Formula; Case; Functional; net atomic charge of W from Bader analysis, defect charge state +1 [e]
cubic gallium(III) antimonide; tungsten dopant on a gallium site; r2SCAN+rVV10; 0.56